DFT results

| Compound | Case | Theory | Remark | Initial-state O 1s core-level binding energy shift relative to the O average in the defect-free film [eV] | Initial-state O 1s core-level binding energy shift relative to the same atom in the defect-free structure [eV] |
|---|---|---|---|---|---|
| low-density a-InGaZnO4 model with ρ = 5.53 g·cm⁻³ | O atom (bonded to 1 In and 2 Ga; 3.63 Å from the defect) at an O vacancy holding two H (charge 0; as two H on metals; the missing O was bonded to 2 In, 1 Ga and 1 Zn; nearest metals Ga at 1.7 Å, Zn at 2.1 Å, In at 2.5 Å, In at 2.8 Å and Ga at 2.9 Å) | DFT (r2SCAN) | not checked against measurements; a learned potential made the glass; with the core hole its sign may differ | -0.23 | -0.13 |
| amorphous indium zinc oxide with an atomic In:Zn ratio of 1:1 | O atom (bonded to 2 In and 2 Zn; 3.41 Å from the defect) at an O vacancy (charge +2; the missing O was bonded to 1 In and 3 Zn; nearest metals Zn at 2.0 Å, Zn at 2.2 Å, Zn at 2.5 Å, In at 2.6 Å and Zn at 3.4 Å) | DFT (r2SCAN) | not checked against measurements; a learned potential made the glass; without the cell's charged background, about 0.2 eV higher per unit of positive charge; with the core hole its sign may differ | -0.34 | 0.14 |
| amorphous indium zinc oxide with an atomic In:Zn ratio of 2:1 | O atom (bonded to 3 In and 1 Zn; to 2 In and 1 Zn without the defect; 3.42 Å from the defect) at interstitial H (charge -1; as a hydroxyl; nearest metals In at 2.5 Å, In at 2.8 Å, In at 2.8 Å, In at 3.1 Å and In at 3.4 Å) | DFT (r2SCAN) | not checked against measurements; a learned potential made the glass; metals trap two of the electrons, and in HSE06 such forms are almost never as stable as charge +1; includes a lasting rearrangement of the glass; without the cell's charged background, about 0.2 eV higher per unit of positive charge; with the core hole its sign may differ | -0.30 | -0.37 |
| amorphous indium zinc oxide with an atomic In:Zn ratio of 1:5 | O atom (neighbours Zn at 1.99 Å (which has 4 O), In at 2.05 Å (5 O), In at 2.12 Å (5 O); 3.88 Å from the defect) at an O vacancy holding two H (charge 0; as two H on metals; the missing O was bonded to 1 In and 3 Zn; nearest metals Zn at 2.0 Å, Zn at 2.1 Å, In at 2.4 Å, Zn at 2.6 Å and Zn at 2.6 Å) | DFT (r2SCAN) | not checked against measurements; a learned potential made the glass; with the core hole its sign may differ | -0.27 | -0.58 |
| amorphous indium gallium zinc oxide with an atomic ratio of In:Ga:Zn = 1:4:1 | O atom (bonded to 1 In and 2 Ga; 3.75 Å from the defect) at an O vacancy (charge +2; the missing O was bonded to 1 In and 2 Ga; nearest metals Ga at 1.7 Å, Ga at 2.1 Å, In at 2.8 Å, Zn at 3.0 Å and Ga at 3.4 Å) | DFT (r2SCAN) | not checked against measurements; a learned potential made the glass; without the cell's charged background, about 0.2 eV higher per unit of positive charge; with the core hole its sign may differ | -0.09 | -0.08 |
| amorphous indium gallium zinc oxide with an atomic ratio of In:Ga:Zn = 2:1:1 | O atom (bonded to 4 In; 2.56 Å from the defect) at interstitial H (charge -1; as H on metal; nearest metals Ga at 1.9 Å, In at 2.0 Å, Zn at 2.5 Å, In at 3.0 Å and In at 3.1 Å) | DFT (r2SCAN) | not checked against measurements; a learned potential made the glass; usually not the lowest form at this charge; without the cell's charged background, about 0.2 eV higher per unit of positive charge; with the core hole its sign may differ | -0.50 | -0.32 |
| amorphous In-Ga-Zn oxide (In:Ga:Zn = 3:1:1) | O atom (bonded to 3 In and 1 Zn; 3.36 Å from the defect) at an O vacancy (charge +2; the missing O was bonded to 2 In and 2 Zn; nearest metals In at 2.0 Å, Zn at 2.3 Å, Zn at 2.3 Å, In at 3.0 Å and Zn at 3.4 Å) | DFT (r2SCAN) | not checked against measurements; a learned potential made the glass; includes a lasting rearrangement of the glass; without the cell's charged background, about 0.2 eV higher per unit of positive charge; with the core hole its sign may differ | 0.04 | -0.09 |
| Ga2O3 in the amorphous state | O atom (bonded to 3 Ga; 1.99 Å from the defect) at interstitial H (charge +1; as a hydroxyl; nearest metals Ga at 2.5 Å, Ga at 2.7 Å, Ga at 2.8 Å, Ga at 2.8 Å and Ga at 2.8 Å) | DFT (r2SCAN) | not checked against measurements; a learned potential made the glass; without the cell's charged background, about 0.2 eV higher per unit of positive charge; with the core hole its sign may differ | 0.32 | 0.30 |
| amorphous indium gallium zinc oxide with an atomic ratio of In:Ga:Zn = 1:3:2 | O atom (bonded to 1 In, 2 Ga and 1 Zn; 2.65 Å from the defect) at an O vacancy holding two H (charge +2; as one H on metal and a hydroxyl; the missing O was bonded to 2 In, 1 Ga and 1 Zn; nearest metals Ga at 1.7 Å, In at 2.2 Å, Zn at 2.6 Å, In at 2.7 Å and Ga at 3.7 Å) | DFT (r2SCAN) | not checked against measurements; a learned potential made the glass; without the cell's charged background, about 0.2 eV higher per unit of positive charge; with the core hole its sign may differ | 1.02 | 0.39 |
| amorphous In-Ga-Zn oxide (In:Ga:Zn = 3:1:2) | O atom (bonded to 2 In and 2 Zn; 3.73 Å from the defect) at interstitial H (charge -1; as H on metal; nearest metals In at 1.8 Å, In at 2.1 Å, Zn at 2.6 Å, Ga at 3.1 Å and In at 3.2 Å) | DFT (r2SCAN) | not checked against measurements; a learned potential made the glass; usually not the lowest form at this charge; without the cell's charged background, about 0.2 eV higher per unit of positive charge; with the core hole its sign may differ | 0.11 | 0.16 |
| amorphous indium gallium oxide with an atomic In:Ga ratio of 1:5 | O atom (bonded to 1 In and 2 Ga; to 2 In and 2 Ga without the defect; 3.30 Å from the defect) at interstitial H (charge +1; as a hydroxyl; nearest metals Ga at 2.4 Å, Ga at 2.6 Å, In at 2.7 Å, Ga at 2.9 Å and Ga at 3.6 Å) | DFT (r2SCAN) | not checked against measurements; a learned potential made the glass; without the cell's charged background, about 0.2 eV higher per unit of positive charge; with the core hole its sign may differ | 0.28 | 0.25 |
| amorphous indium gallium zinc oxide with an atomic ratio of In:Ga:Zn = 4:1:1 | O atom (bonded to 4 In; 2.65 Å from the defect) at an O vacancy holding one H (charge -1; as H on metal; the missing O was bonded to 2 In and 1 Ga; nearest metals In at 1.7 Å, In at 1.8 Å, In at 2.1 Å, In at 3.0 Å and In at 3.6 Å) | DFT (r2SCAN) | not checked against measurements; a learned potential made the glass; it may ionize in a larger cell; metals trap two of the electrons, and in HSE06 such forms are almost never as stable as charge +1; without the cell's charged background, about 0.2 eV higher per unit of positive charge; with the core hole its sign may differ | 0.26 | 0.07 |